* gas-phase dissociative ionization e⁻ + InH(OiPr) → InH + OiPr⁺ (rearranged) + 2 e⁻: CCSD(T)//ωB97X-D3(BJ) (remark: not checked against measurements) thermochemical threshold at 0 K 7.60 eV
* gas-phase formation of the bare P⁺ ion via e⁻ + P(OH) → P⁺ + OH + 2e⁻: ωB97M-V//ωB97X-D3(BJ) (remark: not checked against measurements) thermochemical threshold at 0 K 14.07 eV
* electron-impact production of O⁺ from gaseous MgO with neutral Mg and 2 free electrons in the final state: r²SCAN-D4//ωB97X-D3(BJ) (remark: not checked against measurements) thermochemical threshold at 0 K 16.30 eV
* gas-phase dissociative ionization e⁻ + RhCp(CO)(SMe2) → RhCp(SMe2) + CO⁺ + 2 e⁻: PBE0-D3(BJ)//ωB97X-D3(BJ) (remark: not checked against measurements; a ground state's spin is unsure) thermochemical threshold at 0 K 16.43 eV
* gas-phase ion-pair formation e⁻ + Si(NEt2) → Si⁻ + NEt2⁺ (rearranged) + e⁻: ωB97M-V//ωB97X-D3(BJ) (remark: not checked against measurements) thermochemical threshold at 0 K 7.69 eV
* gas-phase ion-pair formation e⁻ + HfCl(OEt) → Hf(OEt)⁺ + Cl⁻ + e⁻: ωB97M-V//ωB97X-D3(BJ) (remark: not checked against measurements; the spin-orbit correction may lower a closed shell slightly too much) thermochemical threshold at 0 K 7.68 eV
* gas-phase dissociative ionization e⁻ + GeCl2(NCMe) → GeCl2⁺ + MeCN + 2 e⁻, NCMe: acetonitrile: ωB97M-V//ωB97X-D3(BJ) (remark: not checked against measurements) thermochemical threshold at 0 K 10.61 eV
* electron-attachment-induced fragmentation of vapor-phase P(O)H into PH⁻ and neutral O: ωB97M-V//ωB97X-D3(BJ) (remark: not checked against measurements) thermochemical threshold at 0 K 4.91 eV
* gas-phase dissociative ionization e⁻ + Ga(allyl)Me → Ga(allyl) + CH3⁺ + 2 e⁻: CCSD(T)//ωB97X-D3(BJ) (remark: not checked against measurements) thermochemical threshold at 0 K 10.98 eV
* gas-phase dissociative electron attachment e⁻ + GaMe2(SMe) → GaMe(SMe) + CH3⁻: CCSD(T)//ωB97X-D3(BJ) (remark: not checked against measurements) thermochemical threshold at 0 K 3.17 eV
* gas-phase dissociative electron attachment e⁻ + TiMeF3 → TiMeF2 + F⁻: B2GP-PLYP-D3(BJ)//ωB97X-D3(BJ) (remark: not checked against measurements) thermochemical threshold at 0 K 2.67 eV
* dissociative electron ionisation of an isolated SiClBr₂I molecule giving neutral SiBr₂I, Cl⁺ and 2 outgoing electrons: ωB97M-V//ωB97X-D3(BJ) (remark: not checked against measurements) thermochemical threshold at 0 K 17.48 eV